Calculated properties

Calculations on LuNi2B2C (I4/mmm) with rSCAN (remark: doubtful: the average over energy may be far from the value at the Fermi level itself, and can even change the other way) yield a N(E) within ~0.4 eV of E_F of 0.387 states/eV per atom.
With rev-vdW-DF2, we obtain for a neutral vacancy on the W sublattice in trigonal NbWSe₂Te₂ (P3m1, no. 156) (24-atom host supercell) a N(E) within ~0.4 eV of E_F of 0.675 states/eV per atom.